Computed values

Task: estimate the r2SCAN meta-GGA result for SnSi5P6 (Cm) (remark: doubtful: it includes the strain energy of another functional's geometry).
Answer: energy of formation -0.11 eV per atom

Task: estimate the AM05 result for BaCuAgSnS3Se (P1) (remark: doubtful: it includes the strain energy of another functional's geometry).
Answer: energy of formation -0.72 eV per atom

Q: What does r2SCAN meta-GGA give for K$_{6}$O$_{2}$Se (P$\bar{3}$1m, #162)?
A: The energy of formation is -1.16 eV per atom.

Task: estimate the PET-OMAD-S (machine-learned potential) result for SrHg$_{2}$In$_{2}$ (I4/mmm, #139).
Answer: energy of formation -0.40 eV per atom

Task: estimate the r2SCAN meta-GGA result for Ti$_{2}$TaPd$_{3}$Ge$_{3}$ (Amm2, #38).
Answer: energy of formation -0.60 eV per atom

Q: What does PET-OMAD-S (machine-learned potential) give for ScRu$_{6}$P$_{4}$ (P$\bar{6}$m2, #187)?
A: The energy of formation is -0.80 eV per atom.

Task: estimate the DFT (PBEsol) result for ordered Ba$_{0.5}$Ca$_{0.5}$Mg$_{2}$SbBi (Cm, #8).
Answer: energy of formation -0.67 eV per atom

Task: estimate the SevenNet-l3i5 (machine-learned potential) result for MoB4 (P63/mmc).
Answer: energy of formation -0.17 eV per atom

Q: What does DFT (PBEsol) give for LiIrS$_{2}$ (P$\bar{3}$m1, #164)?
A: The energy of formation is -0.81 eV per atom.

Q: What does r²SCAN+D4+SOC give for NaCu$_{2}$PSe$_{4}$ (I$\bar{4}$2m, #121)?
A: The energy of formation is -0.41 eV per atom.

Task: estimate the DFT-LDA result for ordered YGa$_{0.5}$Al$_{0.5}$ (P4/mmm, #123).
Answer: energy of formation -0.56 eV per atom

Q: What does HSE06 hybrid DFT give for ordered Ta$_{0.5}$Nb$_{0.5}$Pd (P4mm, #99)?
A: The energy of formation is -0.45 eV per atom.

Q: What does vdW-DF3-opt2 give for Ba$_{2}$Ag$_{2}$S$_{2}$Se (C2/m, #12)?
A: The energy of formation is -1.30 eV per atom.

Task: estimate the DFT (PBEsol) result for Al$_{3}$GaGeSb$_{2}$Te (Cm, #8).
Answer: energy of formation -0.13 eV per atom

As measured, V3Ge (cubic, Pm-3n) has a formation enthalpy of -0.3659 eV/atom (298 K).
Task: estimate the optPBE-vdW result for V$_{3}$Ge (P4/mmm, #123).
Answer: energy of formation -0.22 eV per atom

Q: What does PET-OMAD-S (machine-learned potential) give for SrMg$_{2}$ZnGa (I4mm, #107)?
A: The energy of formation is -0.25 eV per atom.